Simulation summary

Formula  Space group  Case  Method  Remark  Top optical phonon [cm-1]  measured
Cd2Zn4SOTe4  C2  -  DFT (PBEsol)  without LO-TO splitting  367  -
TlCu2InCl6  R-3  at 1 GPa  r2SCAN meta-GGA  without LO-TO splitting  292  -
hexagonal Rb2AgAuTe2  P-6m2, #187  -  optB88-vdW  without LO-TO splitting  137  -
orthorhombic CsRbPdH4  Pmmm, #47  -  LC-ωPBE  without LO-TO splitting  1897  -
tetragonal CaRuZn2  P4/mmm, #123  -  HSE12+SOC  without LO-TO splitting  245  -
rhombohedral InGa3AlN5  R3m, #160  -  PET-OMat-S (machine-learned potential)  without LO-TO splitting  746  -
monoclinic ordered ZnGa0.5Al0.5  C2/m, #12  pressurized to 4 GPa  DFT (PBEsol)  without LO-TO splitting  284  -
D019 Fe3Ga  -  +0.8% [0001] uniaxial strain  r2SCAN meta-GGA  without LO-TO splitting  300  -
trigonal TeP2O6F2  P-3, #147  -  r2SCAN+D3(BJ)  without LO-TO splitting  1069  -
hexagonal ScAlCO  P63mc, #186  -  r2SCAN meta-GGA  without LO-TO splitting  829  -
YNi3Cu2  P6/mmm  -  MACE-MPA-0 (machine-learned potential)  without LO-TO splitting  277  -
L12 Pt3Pb  -  -  r2SCAN meta-GGA  without LO-TO splitting  150  -
tetragonal LaAu4Ag2  I4/mmm, #139  -  DFT (PBEsol)  without LO-TO splitting  216  -
α-PbO2-type stannic oxide  -  -  r2SCAN+D3(BJ)-ATM  without LO-TO splitting  750  SnO2 (rutile, P42/mnm): highest zone-centre phonon 777 cm⁻¹ (single crystal, B2g mode)
CdHgVO4  Cm  -  PET-OMat-S (machine-learned potential)  without LO-TO splitting  800  -
cubic thallous iodide (TlI)  Fm-3m, #225  -  SOGGA  without LO-TO splitting  57  TlI (CsCl type, Pm-3m): zone-centre TO phonon 52 cm⁻¹
monoclinic InGa2Sb3  C2/m, #12  -  r2SCAN meta-GGA  without LO-TO splitting  235  -
tetragonal Pt3RhCu2Al6  I4mm, #107  biaxially strained by -1% in the (001) plane  PET-OMat-S (machine-learned potential)  without LO-TO splitting  327  -
rhombohedral Sc2B  R-3m, #166  at the lattice parameters of Y2B  HSE06 hybrid DFT  without LO-TO splitting  427  -
monoclinic Ag2TlInI4  P2/m, #10  -  DFT (PBEsol)  without LO-TO splitting  98  -
orthorhombic LuScTe2BrCl  Pmm2, #25  biaxially strained by +3% in the (001) plane  rVV10  without LO-TO splitting  245  -
rhombohedral Al7As4Sb3  R3m, #160  at the lattice parameters of Al7P4Sb3  DFT (PBEsol)  without LO-TO splitting  398  -
RbMgCl3  Pm-3m  +1% biaxial strain in the (110) plane  PET-OMAD-S+D3(BJ) (machine-learned potential)  without LO-TO splitting  306  -
monoclinic PtAuBi3  P21/m, #11  at the lattice parameters of NiAuBi3  r2SCAN meta-GGA  without LO-TO splitting  149  -
VWTiRu  F-43m  -  r2SCAN meta-GGA  without LO-TO splitting  304  -
monoclinic CsRb2TlCl4  P2/m, #10  -  PET-OMat-S (machine-learned potential)  without LO-TO splitting  141  -
Hg3SSeTe  Imm2  -  DFT-LDA  without LO-TO splitting  231  -
tetragonal LaNiO2  P4/mmm, #123  ε_biax = -2.4% in the (001) plane, all other strains zero  r2SCAN meta-GGA  doubtful; without LO-TO splitting  626  -
orthorhombic HfCoZn  Cmcm, #63  -  DFT (PBEsol)  without LO-TO splitting  270  -
orthorhombic HfIrCu  Cmcm, #63  ε_biax = +1.6% in the (010) plane, all other strains zero  DFT (PBEsol)  without LO-TO splitting  219  -
monoclinic BaBi2O4  C2/m, #12  biaxially strained by +2.4% in the (100) plane  HSE06+D3(BJ)  without LO-TO splitting  692  -
rhombohedral BiFeO3  R3c  +2% biaxial strain in the (10-10) plane, other dimensions held  r2SCAN meta-GGA  without LO-TO splitting  614  unstrained BiFeO3 (rhombohedral R3c): highest zone-centre phonon 525 cm⁻¹ (bulk sample, E mode, Raman spectroscopy)